DFT results

- gas-phase protolysis MoH2Cp2 + (CH3)2NNH2 → MoH(CH3N(CH3)NH)Cp2 + H2: ωB97X-D3(BJ) new Mo–N bond length in the first product 2.09 Å, BO_Mayer(Mo–N) of the new bond in product 1 0.96, q_Mo (Hirshfeld, product 1) 0.47 e, length of the new H-H bond in the second product 0.76 Å, Mayer bond order of the new H-H bond in the second product 1.00